## gas-phase reaction between SiHCl3 and GeH3 yielding SiHCl2 and GeH3Cl by abstraction
ωB97X-D3(BJ) results
ΔS_rxn at 298 K and 1 bar: 16.6 J/(mol K)
ΔZPE of reaction: 3.7 kJ/mol

## the gas-phase abstraction Cu(P(CH3)3)(acac) + O → Cu(CH3C(O)CHC(CH2)O)(P(CH3)3) + OH, acac: acetylacetonate
ωB97X-D3(BJ) results
ΔS_rxn at 298 K and 1 bar: 24.8 J/(mol K)
ΔZPE of reaction: -13.1 kJ/mol

## ligand swap between SiH[N(CH3)2]3 and Zn(C2H5)2 in the gas phase, forming Si(CH2CH3)[N(CH3)2]3 + ZnH(C2H5)
ωB97X-D3(BJ) results
ΔS_rxn at 298 K and 1 bar: -18.6 J/(mol K)
ΔZPE of reaction: -0.3 kJ/mol

## the gas-phase protolysis SiH(N(CH3)2)3 + CH3OH → SiH(N(CH3)2)2(OCH3) + HN(CH3)2
ωB97X-D3(BJ) results
ΔS_rxn at 298 K and 1 bar: 11.7 J/(mol K)
ΔZPE of reaction: 4.8 kJ/mol

## gas-phase conversion of InH2(CH3) to InH3 via protonolysis by H2 with release of CH4
ωB97X-D3(BJ) results
ΔS_rxn at 298 K and 1 bar: -7.9 J/(mol K)
ΔZPE of reaction: 12.7 kJ/mol

## gas-phase abstraction Ru(cod)(CO)3 + O → Ru(cyclo[CH2CH2CHCHCH2CHCHCH])(CO)3 + OH, cod: 1,5-cyclooctadiene
ωB97X-D3(BJ) results
ΔS_rxn at 298 K and 1 bar: 31.6 J/(mol K)
ΔZPE of reaction: -14.3 kJ/mol

## the gas-phase protolysis Ta(CH3)Cl4 + HCl → TaCl5 + CH4
ωB97X-D3(BJ) results
ΔS_rxn at 298 K and 1 bar: -21.5 J/(mol K)
ΔZPE of reaction: 9.6 kJ/mol

## gas-phase protolysis Ti(N(CH3)2)3Cp + HI → Ti(N(CH3)2)3I + CpH
ωB97X-D3(BJ) results
ΔS_rxn at 298 K and 1 bar: 34.1 J/(mol K)
ΔZPE of reaction: 9.2 kJ/mol

## gas-phase reaction VOCl3 + (CH3)2NNH2 → VO(CH3N(CH3)NH)Cl2 + HCl
ωB97X-D3(BJ) results
ΔS_rxn at 298 K and 1 bar: -33.1 J/(mol K)
ΔZPE of reaction: -9.4 kJ/mol

## gas-phase ligand exchange Cu(iPr-amd) + SiH2Cl2 → CuH + SiHCl2N(C(CH3)(NCH(CH3)2))(CH(CH3)2), iPr-amd: N,N'-diisopropylacetamidinate
ωB97X-D3(BJ) results
ΔS_rxn at 298 K and 1 bar: -37.1 J/(mol K)
ΔZPE of reaction: -2.7 kJ/mol

## gas-phase conversion of AlF3 to Al(PH2)F2 via protonolysis by PH3 with release of HF
ωB97X-D3(BJ) results
ΔS_rxn at 298 K and 1 bar: 12.1 J/(mol K)
ΔZPE of reaction: 0.6 kJ/mol

## the gas-phase oxidative addition Ru(CH2CHCHCH2)(CO)2 + H2O → RuH(CH2CHCHCH2)(OH)(CO)2
ωB97X-D3(BJ) results
remark: a species has a lower, rearranged form
ΔS_rxn at 298 K and 1 bar: -148.2 J/(mol K)
ΔZPE of reaction: 3.7 kJ/mol

## the gas-phase ligand exchange SiH(CH3)2(N(CH3)2) + Al(CH3)3 → Si(CH3)3(N(CH3)2) + AlH(CH3)2
ωB97X-D3(BJ) results
ΔS_rxn at 298 K and 1 bar: -6.4 J/(mol K)
ΔZPE of reaction: -0.9 kJ/mol

## gas-phase reaction MoOCl4 + Si(CH3)(OSiH3)3 → Mo(OSi(OSiH3)3)(CH3)Cl4, second reactant: a molecular model of a methyl; surface modeled: a low-k organosilicate
ωB97X-D3(BJ) results
remark: the new group bends back onto the metal, which a surface may not allow
ΔS_rxn at 298 K and 1 bar: -196.1 J/(mol K)
ΔZPE of reaction: 6.9 kJ/mol

## gas-phase ligand exchange Ir(hfac)(CO)2 + Si2H6 → IrH(CO)2 + CF3C(O)CHC(CF3)OSiH2SiH3, hfac: hexafluoroacetylacetonate
ωB97X-D3(BJ) results
ΔS_rxn at 298 K and 1 bar: 46.9 J/(mol K)
ΔZPE of reaction: -0.7 kJ/mol

## homogeneous gas reaction in which NbH3F2 and AlH3 swap ligands to yield NbH4F and AlH2F
ωB97X-D3(BJ) results
ΔS_rxn at 298 K and 1 bar: 24.2 J/(mol K)
ΔZPE of reaction: -1.4 kJ/mol

## homogeneous gas reaction in which RhH(CO)4 and Zn(C2H5)2 swap ligands to yield Rh(C2H5)(CO)4 and ZnH(C2H5)
ωB97X-D3(BJ) results
ΔS_rxn at 298 K and 1 bar: -11.9 J/(mol K)
ΔZPE of reaction: -0.3 kJ/mol

## homogeneous gas reaction in which InH2F and AlH3 swap ligands to yield InH3 and AlH2F
ωB97X-D3(BJ) results
ΔS_rxn at 298 K and 1 bar: -2.2 J/(mol K)
ΔZPE of reaction: 0.4 kJ/mol

## homogeneous gas reaction in which SiHBr3 and BH3 swap ligands to yield SiH2Br2 and BH2Br
ωB97X-D3(BJ) results
ΔS_rxn at 298 K and 1 bar: 19.9 J/(mol K)
ΔZPE of reaction: 3.7 kJ/mol

## the gas-phase protolysis Co(EtCp)2 + HCOOH → Co(EtCp)(HCOO) + EtCpH, EtCpH: 1-ethylcyclopentadiene
ωB97X-D3(BJ) results
remark: a ground state's spin is unsure
ΔS_rxn at 298 K and 1 bar: 49.9 J/(mol K)
ΔZPE of reaction: -3.0 kJ/mol

## homogeneous gas reaction in which InF3 and GeH4 swap ligands to yield InHF2 and GeH3F
ωB97X-D3(BJ) results
ΔS_rxn at 298 K and 1 bar: 17.6 J/(mol K)
ΔZPE of reaction: 0.0 kJ/mol

## gas-phase abstraction channel Cu(iPr-amd) + Cl → Cu(CH3CH(CH3)NC(CH3)NC(CH3)CH3) + HCl, iPr-amd: N,N'-diisopropylacetamidinate
ωB97X-D3(BJ) results
ΔS_rxn at 298 K and 1 bar: 24.1 J/(mol K)

## insertion channel of the gas-phase GeH2 + RhH(CO)4 reaction leading to Rh(GeH3)(CO)4
ωB97X-D3(BJ) results
ΔS_rxn at 298 K and 1 bar: -161.0 J/(mol K)
ΔZPE of reaction: 13.8 kJ/mol

## homogeneous gas reaction in which SnH2(CH3)2 and AlH3 swap ligands to yield SnH3(CH3) and AlH2(CH3)
ωB97X-D3(BJ) results
ΔS_rxn at 298 K and 1 bar: 17.1 J/(mol K)
ΔZPE of reaction: -0.1 kJ/mol